Computed values

compound	system	method	magnetic moment summed over the atomic spheres of the SiCl at 9.77 fs [μ_B]	magnetic moment summed over the atomic spheres of the SiCl at 20.33 fs [μ_B]	magnetic moment summed over the atomic spheres of the SiCl at 34.08 fs [μ_B]	magnetic moment summed over the atomic spheres of the SiCl at 48.19 fs [μ_B]	magnetic moment summed over the atomic spheres of the SiCl at 69.14 fs [μ_B]	magnetic moment summed over the atomic spheres of the SiCl at 91.56 fs [μ_B]
surface formed when 5.1 Cl atoms per nm² are added to clean Si(100) with p(2×2) dimer buckling	recoil ejection of SiCl from the surface, 9.406 eV center-of-mass recoil of SiCl along the outward normal, with its Si atom 1.94 Å below the highest atom and 3 Si-Si bonds to the substrate, cell area 1.18 nm², T = 0 K, one trajectory	r²SCAN molecular dynamics	0.00	0.00	0.00	0.00	0.02	0.07